Simulation summary

crystal & symmetry & theory & energy of formation [eV per atom] \\
\hline
tetragonal Na4Li5Mg6GaSb8O32 & I-4 & DFT (r2SCAN) & -2.06 \\